DFT results

r2SCAN gives InSb (F-43m) with Cd on 1.56% of the In sites (2.3×10²⁰ cm⁻³) (periodic array of neutral dopants, at the undoped r2SCAN+rVV10 lattice, no spin-orbit coupling) (remark: the same calculation in HSE06 missed its lab check) a Burstein–Moss shift of the undoped host at the same hole concentration in the rigid-band approximation of 0.257 eV, a hole optical mass from rigid-band filling of the pure host to the same carrier concentration of 0.364 m₀ and an unscreened ħω_p (undoped host, rigid bands, same hole concentration) of 0.924 eV.
r2SCAN predicts that InN (P63mc) at a doping level of 2.0×10²¹ cm⁻³ (6.25% substitution of In by C) (supercell with periodic neutral dopants, lattice constants from r2SCAN for the undoped host, m site, no spin-orbit) (remark: the same calculation in HSE06 missed its lab check; the host is distorted throughout the cell) has an increase in the optical gap ΔEg,opt (undoped host, equal electron density in jellium) of 2.300 eV, a m*_opt (undoped host + jellium, same electron concentration) of 0.577 m₀ and a Drude plasma frequency of the pristine host with the same electron concentration and a uniform compensating background of 2.19 eV.
TASK on r2SCAN geometries predicts that Zn2SnO4 (P4122) with In on 3.12% of the Zn sites (7.7×10²⁰ cm⁻³) (periodic array of neutral dopants, site beside 6 O, at the undoped r2SCAN lattice, site symmetry 2, no spin-orbit coupling) (remark: the same calculation in HSE06 missed its lab check; another form is close in energy, and other methods may prefer it) has a Burstein–Moss shift of the undoped host at the same electron concentration in the rigid-band approximation of 0.881 eV, an optical effective mass m*_opt from rigidly filling the undoped host's conduction band with as many electrons of 0.416 m₀ and an unscreened plasma energy of the undoped host in the rigid-band approximation at the same electron concentration of 1.60 eV.
HSE06 on r2SCAN geometries predicts that InGaZnO4 (R3m) with La on 11.1% of the Zn sites (1.4×10²¹ cm⁻³) (crystal with Ga and Zn in separate layers, periodic array of neutral dopants, at the undoped r2SCAN lattice, no spin-orbit coupling) (remark: this method missed its lab check) has a Burstein–Moss shift of the undoped host at the same electron concentration in the rigid-band approximation of 1.341 eV, an optical effective mass m*_opt from rigidly filling the undoped host's conduction band with as many electrons of 0.455 m₀ and an unscreened plasma energy of the undoped host in the rigid-band approximation at the same electron concentration of 2.03 eV.
r2SCAN gives Ti-doped InGaZnO4 (R3m, 25% of Zn sites substituted, 3.1×10²¹ cm⁻³) (host crystal with unmixed Ga and Zn layers at its undoped r2SCAN lattice constants, regularly spaced neutral dopants on sites with mirror symmetry only, without spin-orbit effects) (remark: the same calculation in HSE06 missed its lab check; another form is close in energy, and other methods may prefer it) a Burstein–Moss shift of the undoped host at the same electron concentration in the rigid-band approximation of 1.984 eV, an optical effective mass m*_opt from rigidly filling the undoped host's conduction band with as many electrons of 0.659 m₀ and an unscreened plasma energy of the undoped host in the rigid-band approximation at the same electron concentration of 2.53 eV.